Calculated properties

crystal  system  functional  remark  result
V_O near the SiO₂/Al₀.₂₅Ga₀.₇₅N interface on the polar faces of Al₀.₂₅Ga₀.₇₅N  3.6 Å into the amorphous SiO2 from interface 1, the metal face, (0001), of Al0.25Ga0.75N against SiO2, at a site bonded to 2 Si, Fermi level at the VBM of Al0.25Ga0.75N, against O2 molecules  DFT-r2SCAN  one site in one model; not checked against measurements  E^f (q = +2) 2.01 eV; E^f (q = +1) 3.89 eV; E^f (q = 0) 6.34 eV
atomic Si adsorbed on Al/Cu-terminated η2-CuAl(001) (axes b < c < a)  -  RPBE//rev-vdW-DF2  the same calculation in rev-vdW-DF2 missed its lab check  formation energy (reference species: SiH₄(g), H₂(g)) -0.25 eV
germanium interstitial (Ge_i) in the vicinity of the interface between HfO₂/SiO₂ and Si₀.₇₅Ge₀.₂₅(001) coherently strained to silicon  0.3 Å into the Si0.75Ge0.25 from interface 4, the lower (001) face of Si0.75Ge0.25 against SiO2, bonded to 3 Ge + 2 Si at charge +2, bonded to 1 Ge + 1 H + 1 Si at charge -1, Fermi level at the VBM of Si0.75Ge0.25, against Ge  DFT-HSE06  one site in one model; not checked against measurements  E^f (q = +2) 2.58 eV; E^f (q = +1) 2.55 eV
AlH2(N(CH3)3) adsorbed on Al-terminated NiAl(100)  -  r2SCAN+rVV10//rev-vdW-DF2  the same calculation in rev-vdW-DF2 missed its lab check  formation energy relative to Al(s), CH₄(g), NH₃(g) and H₂(g) 0.48 eV
CHCHCH adsorbed on Si-terminated Mo5Si3(110)  -  r2SCAN+rVV10//rev-vdW-DF2  the same calculation in rev-vdW-DF2 missed its lab check  formation energy (reference species: CH₄(g), H₂(g)) 3.23 eV
CH₂CH₂OH on ruthenium(0001) with a chd precoverage of 1.9 per nm²  1.59 nm² cell, chd: 1,3-cyclohexadiene  optB88-vdW//rev-vdW-DF2  the same calculation in rev-vdW-DF2 missed its lab check on clean surfaces  E_f [CH₄(g)/H₂O(g)/H₂(g) reference] 1.38 eV
interstitial H near the interface of amorphous Al2O3 on ZnO(11-20)  2.7 Å into the amorphous Al2O3 from interface 1, bonded to 1 O at charge +1, bonded to 2 Al at charge -1, Fermi level at the VBM of ZnO, against H2 molecules  DFT-HSE06  one site in one model; not converged with the cell's size; not checked against measurements  E^f (q = +1) -3.74 eV; E^f (q = 0) 2.55 eV
PF₂ on the Mo/Si-terminated (110) surface of tetragonal MoSi₂  -  RPBE//rev-vdW-DF2  the same calculation in rev-vdW-DF2 missed its lab check; some starts fell apart, so it may be short-lived  E_f [HF(g)/PH₃(g)/H₂(g) reference] -1.06 eV
missing Si atom near the interface of SiO₂ with Si(001) (model 3)  4.9 Å into the Si from interface 1, at a site bonded to 4 Si, Fermi level at the VBM of Si, against Si  DFT-r2SCAN  one site in one model; not checked against measurements  E^f (q = +2) 3.86 eV; E^f (q = +1) 3.57 eV; E^f (q = -2) 4.60 eV
atomic O adsorbed on Rh(111) precovered with 2.5 Me-amd per nm²  1.57 nm² cell, Me-amd: N,N'-dimethylacetamidinate  r2SCAN+rVV10//rev-vdW-DF2  the same calculation in rev-vdW-DF2 missed its lab check on clean surfaces; the slab's lower magnetic state isn't used  formation energy (reference species: H₂O(g), H₂(g)) 0.12 eV
Sn on Ga's site near the interface of amorphous SiO₂ on amorphous InGaZnO₄ (model 2)  2.5 Å into the amorphous InGaZnO4 from interface 1, at a site bonded to 4 O, Fermi level at the VBM of amorphous InGaZnO4, against grey Sn and α-Ga  HISS  one site in one model; includes a wider rearrangement of the stack; a hybrid's energy for a metal is a doubtful reference; not checked against measurements  E^f (q = +1) -1.72 eV
O_i near the Al₂O₃/Al₀.₂₅Ga₀.₇₅N(0001) interface  0.9 Å into the amorphous Al2O3 from interface 1, the Ga face, (0001), of Al0.25Ga0.75N against Al2O3, bonded to 3 Al at charge +1, bonded to 3 Al at charge -2, Fermi level at the VBM of Al0.25Ga0.75N, against O2 molecules  DFT-r2SCAN  one site in one model; the defect moves or rebonds away from this site; its depth differs with its charge; not checked against measurements  E^f (q = +1) 0.71 eV
SiH2CH3 adsorbed on Si-terminated Mo3Si(110) precovered with 3.7 N(CH3)2 per nm²  1.35 nm² cell  rev-vdW-DF2  this method missed its lab check on clean surfaces; the layer rearranges into a higher form than its reference, and a lower one may exist; the search may have missed a lower arrangement of the layer  E_f [CH₄(g)/SiH₄(g)/H₂(g) reference] -0.66 eV; weakening of adsorption relative to the clean surface (positive if weaker) 0.41 eV
P_In point defect close to the Al₂O₃/InP(001) interface, In-terminated on the InP side  3.0 Å into the InP from interface 1, the upper cation-terminated (001) face of InP against Al2O3, at a site bonded to 4 P, Fermi level at the VBM of InP, against black P and tetragonal In  HISS  one site in one model; includes a wider rearrangement of the stack; a hybrid's energy for a metal is a doubtful reference; not checked against measurements  E^f (q = +2) 0.96 eV
Ti(CH3NCH2)(N(CH3)2)Cl2 adsorbed on Si/Ti-terminated Ti5Si3(0001)  -  r2SCAN+rVV10//rev-vdW-DF2  the same calculation in rev-vdW-DF2 missed its lab check; run without spin, with rev-vdW-DF2's change with spin added; the program warned about an electronic state; some starts fell apart, so it may be short-lived  formation energy relative to Ti(s), CH₄(g), NH₃(g), HCl(g) and H₂(g) -3.13 eV
SiH₂OC(CH₃)(CHC(CH₃)(O)) adsorbate on Ir(100)  -  rev-vdW-DF2  this method missed its lab check  E_form using CH₄, H₂O, SiH₄ and H₂ gases as references 1.65 eV